Simulation summary

Crystal & Space group & Functional & Theoretical band gap [eV] \\
\hline
PdSe6Br2 & #2 & LDA & 0.55 \\